Simulation summary

| crystal | symmetry | case | method | remark | result |
|---|---|---|---|---|---|
| monoclinic MgPbSe3Sn | #5 | - | PET-MAD-S 1.6 (machine-learned potential) | - | mean atomic volume 26 Å3/atom |
| trigonal Pb5S4Se2Sn (10-10) surface | #164 | film 7.3 angstroms in thickness | MS2 | - | calculated electronic band gap 1.0 eV |
| orthorhombic NaO8Zn7 | #42 | small pair separation | DFT-PBEsol | doubtful | pair interaction energy E_int (negative values indicate attraction) 0.203 eV |
| S6SnTiZr | - | Br at the S position (Br_S) (site 1 of 2) in a sheet, 1 of 24 replaced | DFT-HSE06 | - | ionization potential (IP) 6.0 eV |